According to r2SCAN meta-GGA, Hf3Al3C5 (P63/mmc) has an energy of formation of -0.72 eV/atom.